Relaxed structures from a DFT study of a W vacancy near the interface of h-BN on monolayer WSe2

They can include metastable forms and reference structures, such as a clean host or a free molecule. Learned potentials proposed many of the starting structures, and made any amorphous part.

A periodic cell (B84N84Se32W15, charge +3, net moment 1 μB), relaxed in r2SCAN+rVV10:
215
Lattice="13.1978 0 0 0 11.4296 0 0 0 16.7688" pbc="T T T"
Se 8.796 1.31 1.537
Se 12.016 1.305 1.537
Se 0.462 4.162 1.537
Se 7.147 4.164 1.543
Se 2.158 6.943 1.527
Se 5.453 6.951 1.526
Se 3.806 4.093 1.597
Se 10.406 4.158 1.57
Se 8.757 7.011 1.567
Se 12.055 7.015 1.562
Se 0.528 9.87 1.582
Se 7.081 9.874 1.583
Se 10.4 9.86 1.561
Se 2.143 1.28 1.666
Se 5.477 1.281 1.662
Se 3.802 9.856 1.684
W 10.406 0.331 3.238
W 0.413 0.379 3.234
W 7.2 0.384 3.237
W 2.058 3.235 3.24
W 5.553 3.228 3.242
W 8.761 3.193 3.238
W 12.053 3.189 3.237
W 3.808 6.043 3.235
W 0.504 6.052 3.234
W 7.103 6.057 3.236
W 10.41 6.063 3.236
W 2.139 8.782 3.23
W 5.473 8.788 3.232
W 8.754 8.917 3.236
W 12.052 8.918 3.235
Se 2.139 1.288 4.816
Se 5.489 1.294 4.835
Se 3.802 9.879 4.755
Se 8.796 1.31 4.939
Se 12.019 1.305 4.937
Se 3.805 4.1 4.881
Se 0.46 4.167 4.936
Se 7.149 4.169 4.934
Se 10.407 4.159 4.904
Se 2.159 6.948 4.939
Se 5.451 6.955 4.942
Se 8.757 7.012 4.905
Se 12.056 7.016 4.908
Se 0.531 9.87 4.884
Se 7.078 9.873 4.887
Se 10.401 9.859 4.912
B 2.391 0.178 8.291
B 8.988 0.179 8.331
N 3.804 0.452 8.275
N 10.403 0.451 8.315
B 0.032 0.996 8.321
B 6.633 0.995 8.317
N 1.447 1.268 8.299
N 8.045 1.268 8.336
B 4.274 1.812 8.297
B 10.874 1.812 8.335
N 5.689 2.085 8.302
N 12.288 2.085 8.335
B 1.919 2.63 8.32
B 8.517 2.628 8.348
N 3.332 2.901 8.304
N 9.931 2.9 8.335
B 6.161 3.446 8.328
B 12.76 3.445 8.344
N 0.976 3.717 8.336
N 7.575 3.716 8.344
B 3.804 4.261 8.319
B 10.403 4.261 8.342
N 5.218 4.534 8.312
N 11.817 4.534 8.333
B 1.447 5.077 8.329
B 8.047 5.077 8.339
N 2.861 5.35 8.314
N 9.46 5.35 8.335
B 5.689 5.894 8.328
B 12.287 5.894 8.34
N 0.504 6.166 8.314
N 7.103 6.166 8.313
B 3.332 6.711 8.331
N 4.746 6.983 8.33
B 0.976 7.527 8.323
B 7.575 7.527 8.329
N 2.39 7.8 8.319
N 8.989 7.8 8.345
B 5.218 8.343 8.318
B 11.816 8.343 8.349
N 0.033 8.615 8.317
N 6.632 8.615 8.308
B 2.861 9.16 8.307
B 9.461 9.159 8.347
N 4.276 9.431 8.291
N 10.875 9.431 8.35
B 0.504 9.976 8.313
B 7.104 9.976 8.315
N 1.919 10.248 8.292
N 8.518 10.248 8.318
B 4.747 10.793 8.29
B 11.345 10.791 8.331
N 6.161 11.065 8.295
N 12.759 11.065 8.308
B 9.931 6.711 8.354
N 11.345 6.983 8.354
N 2.33 0.162 11.622
N 8.929 0.162 11.623
B 3.744 0.434 11.622
B 10.342 0.434 11.622
N 6.572 0.979 11.622
N 13.171 0.979 11.621
B 1.387 1.251 11.621
B 7.986 1.251 11.622
N 4.215 1.795 11.622
N 10.814 1.795 11.621
B 5.628 2.068 11.621
B 12.228 2.067 11.62
N 1.858 2.611 11.618
N 8.457 2.611 11.621
B 3.272 2.884 11.62
B 9.871 2.884 11.621
N 6.1 3.428 11.619
N 12.699 3.428 11.619
B 0.916 3.7 11.619
B 7.514 3.7 11.62
N 3.744 4.244 11.619
N 10.343 4.244 11.62
B 5.158 4.516 11.62
B 11.756 4.516 11.62
N 1.387 5.061 11.618
N 7.986 5.061 11.62
B 2.801 5.333 11.619
B 9.4 5.333 11.621
N 5.629 5.877 11.62
N 12.228 5.877 11.62
B 0.444 6.149 11.619
B 7.043 6.149 11.621
N 3.272 6.693 11.62
N 9.871 6.693 11.621
B 4.686 6.965 11.621
B 11.285 6.966 11.621
N 0.916 7.51 11.619
N 7.514 7.51 11.622
B 2.33 7.782 11.62
B 8.928 7.782 11.622
N 5.158 8.326 11.622
N 11.757 8.326 11.621
B 6.572 8.598 11.622
B 13.17 8.598 11.62
N 2.801 9.143 11.62
N 9.4 9.143 11.622
B 4.215 9.415 11.621
B 10.814 9.415 11.622
N 0.444 9.959 11.621
N 7.043 9.959 11.623
B 1.858 10.231 11.621
B 8.457 10.231 11.623
N 4.686 10.775 11.623
N 11.286 10.776 11.621
B 6.1 11.047 11.623
B 12.699 11.048 11.621
B 2.389 0.163 14.947
B 8.986 0.163 14.913
N 10.401 0.435 14.928
B 0.03 0.98 14.918
B 6.631 0.98 14.925
N 1.445 1.252 14.938
N 8.043 1.252 14.908
B 4.273 1.796 14.943
B 10.872 1.797 14.907
N 5.688 2.069 14.936
N 12.286 2.069 14.907
B 1.917 2.613 14.92
B 8.515 2.612 14.896
N 3.331 2.885 14.938
N 9.929 2.884 14.909
B 6.16 3.429 14.913
B 12.758 3.429 14.897
N 0.975 3.701 14.904
N 7.573 3.701 14.9
B 3.802 4.245 14.923
B 10.401 4.245 14.901
N 5.217 4.518 14.929
N 11.815 4.518 14.909
B 1.445 5.061 14.912
B 8.045 5.061 14.905
N 2.859 5.334 14.927
N 9.458 5.334 14.908
B 5.688 5.878 14.914
B 12.286 5.878 14.901
N 0.503 6.15 14.926
N 7.102 6.15 14.929
B 3.331 6.695 14.91
B 9.93 6.695 14.889
N 4.744 6.967 14.911
N 11.343 6.967 14.888
B 0.974 7.511 14.916
B 7.574 7.511 14.914
N 2.388 7.784 14.921
N 8.987 7.784 14.897
B 5.217 8.326 14.926
B 11.815 8.327 14.891
N 0.031 8.599 14.921
N 6.63 8.599 14.936
B 2.858 9.144 14.934
B 9.459 9.143 14.896
N 10.873 9.416 14.892
B 0.503 9.96 14.926
B 7.102 9.96 14.93
N 1.917 10.232 14.948
N 8.516 10.232 14.926
B 11.343 10.776 14.91
N 6.159 11.049 14.95
N 12.758 11.049 14.931
N 3.802 0.436 14.966
N 4.274 9.415 14.955
B 4.745 10.778 14.954

A periodic cell (B84N84Se32W15, charge +4), relaxed in r2SCAN+rVV10:
215
Lattice="13.1978 0 0 0 11.4296 0 0 0 16.7688" pbc="T T T"
Se 8.695 1.31 1.537
Se 11.919 1.296 1.523
Se 0.365 4.14 1.526
Se 7.056 4.177 1.537
Se 2.045 6.926 1.519
Se 5.338 6.964 1.528
Se 3.709 4.096 1.59
Se 10.31 4.152 1.57
Se 8.648 7.016 1.567
Se 11.948 7.003 1.56
Se 0.412 9.852 1.575
Se 6.959 9.884 1.588
Se 10.287 9.854 1.558
Se 2.092 1.23 1.716
Se 5.371 1.304 1.679
Se 3.663 9.845 1.671
W 10.312 0.324 3.235
W 0.289 0.353 3.23
W 7.094 0.394 3.242
W 1.965 3.24 3.232
W 8.661 3.193 3.238
W 11.964 3.171 3.233
W 5.467 3.255 3.242
W 0.401 6.031 3.232
W 3.697 6.041 3.233
W 6.994 6.062 3.235
W 10.305 6.059 3.234
W 2.02 8.759 3.227
W 5.342 8.804 3.233
W 8.639 8.921 3.236
W 11.939 8.906 3.233
Se 2.104 1.23 4.737
Se 5.402 1.326 4.843
Se 3.665 9.861 4.772
Se 8.701 1.312 4.941
Se 11.925 1.295 4.943
Se 0.366 4.142 4.938
Se 3.705 4.1 4.881
Se 7.059 4.182 4.94
Se 10.313 4.153 4.9
Se 2.045 6.933 4.942
Se 5.335 6.965 4.938
Se 8.649 7.015 4.903
Se 11.95 7.004 4.905
Se 0.417 9.853 4.884
Se 6.958 9.88 4.886
Se 10.29 9.852 4.911
B 2.447 0.181 8.275
B 9.045 0.182 8.334
N 3.861 0.455 8.263
N 10.459 0.455 8.315
B 0.088 0.999 8.306
B 6.69 0.998 8.315
N 1.503 1.271 8.275
N 8.102 1.271 8.343
B 4.33 1.815 8.283
B 10.93 1.816 8.334
N 5.746 2.088 8.289
N 12.345 2.088 8.325
B 1.975 2.633 8.304
B 8.574 2.631 8.349
N 3.389 2.904 8.293
N 9.988 2.903 8.339
B 6.218 3.449 8.319
B 12.816 3.449 8.336
N 1.033 3.72 8.325
N 7.632 3.72 8.339
B 3.86 4.264 8.312
B 10.459 4.265 8.343
N 5.275 4.537 8.308
N 11.873 4.537 8.332
B 1.504 5.081 8.324
B 8.104 5.081 8.338
N 2.918 5.353 8.312
N 9.517 5.353 8.338
B 5.746 5.898 8.33
B 12.344 5.898 8.342
N 0.561 6.17 8.315
N 7.16 6.169 8.318
B 3.389 6.715 8.331
N 4.803 6.986 8.338
B 1.032 7.531 8.322
B 7.632 7.531 8.332
N 2.447 7.803 8.316
N 9.046 7.803 8.346
B 5.275 8.347 8.324
B 11.873 8.346 8.349
N 0.09 8.619 8.317
N 6.689 8.618 8.314
B 2.918 9.163 8.303
B 9.517 9.163 8.345
N 4.333 9.435 8.295
N 10.931 9.435 8.344
B 0.561 9.979 8.305
B 7.16 9.979 8.317
N 1.975 10.252 8.281
N 8.574 10.251 8.321
B 4.804 10.796 8.286
B 11.402 10.795 8.325
N 6.218 11.068 8.295
N 12.816 11.068 8.299
B 9.988 6.714 8.356
N 11.402 6.986 8.361
N 2.308 0.151 11.625
N 8.907 0.151 11.62
B 3.722 0.423 11.624
B 10.321 0.423 11.62
N 6.55 0.968 11.618
N 13.149 0.967 11.621
B 1.365 1.239 11.623
B 7.964 1.24 11.618
N 4.193 1.784 11.624
N 10.792 1.784 11.619
B 5.607 2.057 11.619
B 12.206 2.056 11.62
N 1.837 2.6 11.624
N 8.435 2.6 11.617
B 3.251 2.873 11.623
B 9.849 2.873 11.618
N 6.079 3.417 11.615
N 12.678 3.417 11.62
B 0.894 3.689 11.621
B 7.492 3.689 11.616
N 3.722 4.233 11.619
N 10.321 4.233 11.618
B 5.135 4.505 11.617
B 11.735 4.505 11.619
N 1.365 5.05 11.62
N 7.964 5.05 11.617
B 2.779 5.322 11.619
B 9.378 5.322 11.618
N 5.607 5.866 11.617
N 12.206 5.866 11.62
B 0.422 6.138 11.62
B 7.021 6.138 11.618
N 3.251 6.682 11.618
N 9.85 6.682 11.62
B 4.664 6.955 11.619
B 11.264 6.955 11.62
N 0.894 7.499 11.619
N 7.493 7.499 11.62
B 2.308 7.771 11.618
B 8.907 7.771 11.62
N 5.136 8.315 11.621
N 11.735 8.315 11.621
B 6.55 8.587 11.621
B 13.149 8.587 11.62
N 2.779 9.132 11.619
N 9.378 9.132 11.621
B 4.194 9.403 11.621
B 10.792 9.403 11.621
N 0.423 9.948 11.62
N 7.021 9.948 11.622
B 1.836 10.22 11.621
B 8.435 10.22 11.621
N 4.665 10.764 11.624
N 11.264 10.764 11.62
B 6.079 11.036 11.621
B 12.678 11.036 11.62
B 9.036 0.174 14.907
N 10.45 0.447 14.924
B 0.079 0.991 14.939
B 6.68 0.991 14.921
N 8.093 1.263 14.897
B 10.921 1.808 14.906
N 5.737 2.08 14.936
N 12.336 2.08 14.917
B 1.967 2.626 14.94
B 8.565 2.623 14.889
N 3.38 2.896 14.946
N 9.979 2.895 14.901
B 6.209 3.44 14.912
B 12.808 3.441 14.906
N 1.024 3.712 14.917
N 7.623 3.712 14.898
B 3.852 4.256 14.924
B 10.45 4.256 14.896
N 5.266 4.529 14.925
N 11.865 4.529 14.907
B 1.495 5.073 14.914
B 8.095 5.072 14.9
N 2.909 5.346 14.925
N 9.508 5.345 14.901
B 5.737 5.889 14.906
B 12.335 5.89 14.896
N 0.552 6.162 14.921
N 7.151 6.161 14.921
B 3.381 6.706 14.906
B 9.98 6.706 14.882
N 4.794 6.978 14.9
N 11.393 6.978 14.877
B 1.024 7.522 14.913
B 7.624 7.522 14.908
N 2.438 7.795 14.921
N 9.037 7.795 14.893
B 5.267 8.337 14.921
B 11.864 8.338 14.888
N 0.081 8.611 14.918
N 6.68 8.61 14.93
B 2.909 9.155 14.941
B 9.509 9.154 14.895
N 10.923 9.427 14.894
B 0.552 9.971 14.934
B 7.151 9.971 14.926
N 8.565 10.243 14.921
B 11.393 10.787 14.914
N 6.209 11.06 14.947
N 12.807 11.06 14.942
B 2.439 0.173 14.97
N 3.852 0.447 14.98
N 1.494 1.263 14.974
B 4.323 1.807 14.951
N 4.324 9.426 14.957
N 1.966 10.244 14.96
B 4.796 10.789 14.959

A periodic cell (B84N84Se32W15, charge +1, net moment 3 μB), relaxed in r2SCAN+rVV10:
215
Lattice="13.1978 0 0 0 11.4296 0 0 0 16.7688" pbc="T T T"
Se 7.811 1.251 1.544
Se 6.175 4.108 1.549
Se 12.699 4.088 1.548
Se 4.458 6.894 1.55
Se 4.512 1.248 1.643
Se 11.062 1.237 1.561
Se 2.825 4.028 1.594
Se 9.43 4.097 1.572
Se 1.172 6.907 1.558
Se 11.065 6.942 1.573
Se 7.768 6.961 1.57
Se 6.077 9.82 1.596
Se 9.412 9.8 1.573
Se 12.714 9.788 1.567
Se 1.19 1.196 1.655
Se 2.814 9.806 1.658
W 6.204 0.332 3.24
W 9.42 0.28 3.239
W 12.671 0.256 3.239
W 1.098 3.128 3.239
W 7.789 3.134 3.239
W 11.079 3.137 3.239
W 4.569 3.172 3.239
W 2.819 5.963 3.239
W 6.126 5.997 3.239
W 9.415 6.001 3.239
W 12.717 5.976 3.239
W 1.133 8.789 3.239
W 4.439 8.757 3.24
W 11.066 8.849 3.239
W 7.758 8.858 3.239
Se 1.194 1.194 4.818
Se 4.513 1.248 4.838
Se 2.814 9.804 4.822
Se 11.063 1.237 4.917
Se 7.812 1.251 4.935
Se 2.825 4.027 4.884
Se 6.174 4.108 4.929
Se 9.43 4.097 4.906
Se 12.699 4.088 4.929
Se 1.172 6.907 4.92
Se 4.458 6.893 4.929
Se 11.065 6.942 4.905
Se 7.768 6.961 4.908
Se 6.078 9.82 4.883
Se 9.412 9.8 4.906
Se 12.715 9.788 4.911
B 2.643 0.182 8.336
N 4.058 0.454 8.328
B 0.288 0.999 8.332
B 6.886 0.999 8.346
N 1.702 1.271 8.339
B 4.529 1.814 8.327
B 11.128 1.815 8.347
N 5.944 2.088 8.327
N 12.542 2.088 8.329
B 2.172 2.631 8.331
N 3.587 2.903 8.323
N 10.186 2.904 8.343
B 6.414 3.448 8.342
B 13.013 3.448 8.343
N 1.229 3.72 8.326
N 7.828 3.72 8.335
B 4.057 4.264 8.338
B 1.7 5.081 8.339
B 8.3 5.081 8.347
N 3.115 5.353 8.33
N 9.714 5.354 8.344
B 3.587 6.714 8.343
B 1.23 7.529 8.341
B 7.829 7.53 8.346
N 2.644 7.802 8.324
N 9.243 7.802 8.339
B 5.472 8.347 8.34
B 12.071 8.346 8.348
N 0.287 8.618 8.331
N 6.886 8.618 8.332
B 3.115 9.163 8.324
B 9.714 9.163 8.348
N 4.529 9.435 8.317
N 11.128 9.435 8.333
B 0.758 9.979 8.331
B 7.357 9.98 8.344
N 2.172 10.252 8.331
B 5 10.796 8.325
B 11.6 10.796 8.34
N 6.415 11.069 8.329
N 13.013 11.068 8.325
B 9.243 0.182 8.368
N 10.656 0.454 8.354
N 8.301 1.271 8.367
B 8.772 2.631 8.353
B 10.657 4.265 8.353
N 5.471 4.537 8.35
N 12.07 4.537 8.362
B 5.943 5.897 8.362
B 12.542 5.897 8.37
N 0.758 6.169 8.355
N 7.357 6.169 8.354
B 10.186 6.714 8.356
N 5.001 6.986 8.359
N 11.6 6.986 8.37
N 8.771 10.252 8.359
N 2.641 0.186 11.624
N 9.24 0.186 11.623
B 4.055 0.459 11.623
B 10.654 0.459 11.624
N 0.284 1.003 11.624
N 6.883 1.003 11.623
B 1.698 1.275 11.624
B 8.297 1.275 11.623
N 4.526 1.819 11.623
N 11.125 1.819 11.624
B 5.94 2.091 11.623
B 12.54 2.091 11.624
N 2.17 2.636 11.624
N 8.769 2.636 11.623
B 3.584 2.908 11.623
B 10.183 2.908 11.624
N 6.412 3.452 11.623
N 13.011 3.452 11.624
B 1.227 3.724 11.624
B 7.826 3.724 11.623
N 4.055 4.268 11.623
N 10.654 4.268 11.624
B 5.469 4.541 11.623
B 12.068 4.541 11.624
N 1.698 5.085 11.624
N 8.297 5.085 11.623
B 3.112 5.357 11.623
B 9.711 5.357 11.623
N 5.94 5.901 11.623
N 12.539 5.901 11.624
B 0.756 6.173 11.624
B 7.354 6.173 11.623
N 3.584 6.718 11.623
N 10.182 6.718 11.623
B 4.998 6.99 11.623
B 11.597 6.99 11.624
N 1.227 7.534 11.624
N 7.826 7.534 11.623
B 2.641 7.806 11.623
B 9.24 7.806 11.623
N 5.469 8.351 11.623
N 12.068 8.351 11.624
B 0.284 8.623 11.624
B 6.883 8.623 11.623
N 3.112 9.167 11.623
N 9.711 9.167 11.623
B 4.526 9.439 11.623
B 11.125 9.439 11.624
N 0.756 9.983 11.624
N 7.354 9.983 11.623
B 2.17 10.255 11.624
B 8.768 10.255 11.623
N 4.998 10.8 11.623
N 11.597 10.8 11.624
B 6.412 11.072 11.623
B 13.011 11.072 11.624
B 2.644 0.182 14.911
B 9.243 0.182 14.879
N 4.058 0.454 14.918
N 10.657 0.454 14.893
B 0.288 0.999 14.915
B 6.887 0.999 14.9
N 1.702 1.271 14.908
N 8.301 1.271 14.88
B 4.529 1.814 14.92
B 11.129 1.815 14.901
N 5.944 2.088 14.92
N 12.542 2.088 14.918
B 2.173 2.631 14.916
B 8.772 2.631 14.895
N 3.587 2.904 14.924
N 10.186 2.904 14.905
B 6.415 3.448 14.904
B 13.013 3.448 14.905
N 1.23 3.72 14.922
N 7.829 3.72 14.911
B 4.058 4.264 14.908
B 10.657 4.265 14.894
N 5.471 4.537 14.896
N 12.07 4.537 14.886
B 1.701 5.081 14.908
B 8.3 5.081 14.9
N 3.115 5.354 14.917
N 9.714 5.354 14.903
B 5.943 5.897 14.884
B 12.542 5.897 14.878
N 0.758 6.169 14.892
N 7.357 6.169 14.892
B 3.587 6.714 14.904
B 10.187 6.714 14.891
N 5.002 6.986 14.888
N 11.6 6.986 14.877
B 1.23 7.53 14.906
B 7.829 7.53 14.9
N 2.644 7.802 14.922
N 9.243 7.802 14.908
B 5.472 8.347 14.907
B 12.071 8.346 14.899
N 0.288 8.618 14.916
N 6.887 8.618 14.914
B 3.115 9.163 14.923
B 9.714 9.163 14.899
N 4.53 9.435 14.93
N 11.128 9.435 14.914
B 0.759 9.98 14.917
B 7.358 9.98 14.903
N 2.172 10.252 14.916
N 8.771 10.252 14.888
B 5 10.796 14.921
B 11.6 10.796 14.907
N 6.415 11.069 14.917
N 13.014 11.068 14.923

A periodic cell (B84N84Se32W15, net moment 2 μB), relaxed in r2SCAN+rVV10:
215
Lattice="13.1978 0 0 0 11.4296 0 0 0 16.7688" pbc="T T T"
Se 10.879 1.196 1.541
Se 0.899 1.252 1.481
Se 12.547 4.075 1.542
Se 7.629 1.157 1.567
Se 2.704 3.953 1.587
Se 6.014 4 1.568
Se 9.278 4.035 1.563
Se 4.359 6.841 1.57
Se 1.08 6.859 1.562
Se 7.655 6.875 1.577
Se 10.952 6.904 1.562
Se 6.018 9.713 1.588
Se 9.321 9.737 1.569
Se 12.665 9.764 1.579
Se 4.282 1.076 1.694
Se 2.756 9.803 1.685
W 9.287 0.215 3.234
W 12.549 0.293 3.192
W 4.409 3.01 3.239
W 0.953 3.072 3.199
W 7.649 3.059 3.242
W 10.925 3.091 3.22
W 2.71 5.89 3.236
W 6.009 5.898 3.243
W 9.31 5.935 3.235
W 12.594 5.955 3.23
W 1.135 8.747 3.232
W 7.678 8.777 3.246
W 10.983 8.802 3.227
W 6.05 0.17 3.271
W 4.415 8.716 3.268
Se 1.02 1.183 4.8
Se 4.37 1.098 4.897
Se 7.667 1.164 4.927
Se 10.919 1.192 4.892
Se 2.687 3.939 4.862
Se 6.016 3.996 4.92
Se 9.296 4.032 4.902
Se 12.564 4.053 4.893
Se 4.358 6.811 4.926
Se 1.075 6.857 4.909
Se 7.665 6.867 4.904
Se 10.958 6.906 4.9
Se 2.776 9.721 4.89
Se 6.041 9.699 4.934
Se 9.339 9.739 4.902
Se 12.669 9.784 4.852
N 10.691 0.473 8.35
B 0.323 1.018 8.323
N 1.737 1.29 8.345
B 4.564 1.833 8.344
B 11.163 1.834 8.336
N 5.978 2.106 8.346
N 12.576 2.106 8.322
B 2.207 2.649 8.331
B 8.806 2.65 8.349
N 3.622 2.922 8.333
N 10.22 2.923 8.335
B 13.048 3.467 8.333
N 1.264 3.739 8.325
N 7.863 3.739 8.344
B 4.092 4.283 8.343
B 10.691 4.284 8.342
B 1.735 5.099 8.337
N 3.15 5.372 8.333
N 9.748 5.373 8.34
B 3.621 6.733 8.348
B 10.221 6.733 8.347
B 1.264 7.548 8.34
N 2.678 7.821 8.337
N 9.277 7.821 8.34
B 12.106 8.365 8.337
N 0.322 8.637 8.328
N 6.921 8.637 8.35
B 3.149 9.182 8.34
B 9.748 9.182 8.344
N 4.563 9.454 8.343
N 11.162 9.454 8.327
B 0.794 9.999 8.331
B 11.635 10.815 8.331
N 6.449 11.087 8.347
N 13.048 11.087 8.321
B 2.678 0.201 8.354
B 9.277 0.201 8.365
N 4.092 0.472 8.363
B 6.921 1.018 8.355
N 8.336 1.29 8.369
B 6.448 3.467 8.353
N 5.506 4.556 8.365
N 12.105 4.556 8.354
B 8.334 5.1 8.35
B 5.978 5.916 8.372
B 12.577 5.916 8.36
N 0.793 6.187 8.355
N 7.391 6.188 8.37
N 5.036 7.005 8.37
N 11.635 7.005 8.359
B 7.863 7.548 8.354
B 5.506 8.366 8.355
B 7.392 9.999 8.354
N 2.206 10.271 8.353
N 8.805 10.271 8.364
B 5.034 10.815 8.35
N 2.675 0.206 11.62
N 9.273 0.206 11.619
B 4.088 0.478 11.625
B 10.688 0.478 11.614
N 0.318 1.022 11.61
N 6.917 1.022 11.626
B 1.732 1.295 11.615
B 8.331 1.295 11.621
N 4.56 1.839 11.625
N 11.159 1.839 11.611
B 5.974 2.111 11.626
B 12.573 2.111 11.61
N 2.203 2.655 11.616
N 8.802 2.655 11.619
B 3.617 2.927 11.621
B 10.216 2.927 11.614
N 6.445 3.472 11.626
N 13.044 3.472 11.61
B 1.261 3.744 11.613
B 7.859 3.744 11.622
N 4.088 4.288 11.623
N 10.688 4.288 11.613
B 5.503 4.56 11.626
B 12.102 4.56 11.611
N 1.732 5.105 11.616
N 8.331 5.105 11.622
B 3.146 5.377 11.622
B 9.745 5.377 11.617
N 5.974 5.921 11.627
N 12.573 5.921 11.613
B 0.789 6.193 11.616
B 7.388 6.193 11.625
N 3.617 6.737 11.625
N 10.216 6.737 11.617
B 5.031 7.01 11.627
B 11.63 7.01 11.615
N 1.261 7.554 11.618
N 7.859 7.554 11.625
B 2.675 7.826 11.623
B 9.274 7.826 11.62
N 5.503 8.37 11.629
N 12.102 8.37 11.615
B 0.318 8.643 11.616
B 6.917 8.642 11.627
N 3.146 9.187 11.625
N 9.745 9.187 11.619
B 4.56 9.459 11.627
B 11.159 9.459 11.615
N 0.789 10.003 11.616
N 7.388 10.003 11.626
B 2.203 10.275 11.62
B 8.802 10.275 11.621
N 5.031 10.819 11.628
N 11.63 10.819 11.612
B 6.445 11.092 11.627
B 13.044 11.092 11.612
B 2.676 0.204 14.888
B 9.275 0.204 14.872
N 4.09 0.475 14.898
N 10.689 0.475 14.868
B 0.32 1.021 14.886
B 6.919 1.02 14.904
N 1.735 1.292 14.87
N 8.333 1.292 14.879
B 4.561 1.835 14.912
B 11.161 1.836 14.875
N 5.976 2.109 14.917
N 12.574 2.109 14.874
B 2.204 2.651 14.894
B 8.804 2.653 14.89
N 3.619 2.925 14.91
N 10.218 2.925 14.887
B 6.446 3.469 14.902
B 13.045 3.468 14.876
N 1.261 3.741 14.896
N 7.861 3.741 14.902
B 4.09 4.285 14.905
B 10.689 4.286 14.879
N 5.503 4.558 14.889
N 12.102 4.558 14.86
B 1.732 5.101 14.896
B 8.332 5.102 14.892
N 3.147 5.374 14.911
N 9.746 5.375 14.893
B 5.975 5.918 14.883
B 12.574 5.918 14.864
N 0.79 6.19 14.877
N 7.389 6.19 14.881
B 3.619 6.735 14.906
B 10.218 6.735 14.886
N 5.033 7.007 14.89
N 11.632 7.007 14.869
B 1.262 7.551 14.899
B 7.861 7.551 14.897
N 2.676 7.823 14.918
N 9.275 7.824 14.901
B 5.504 8.368 14.908
B 12.104 8.368 14.891
N 0.32 8.639 14.903
N 6.919 8.639 14.911
B 3.146 9.185 14.917
B 9.746 9.185 14.893
N 4.561 9.456 14.923
N 11.16 9.456 14.899
B 0.791 10.001 14.9
B 7.39 10.001 14.903
N 2.204 10.273 14.895
N 8.803 10.273 14.88
B 5.032 10.817 14.916
B 11.633 10.817 14.888
N 6.447 11.089 14.916
N 13.046 11.089 14.894
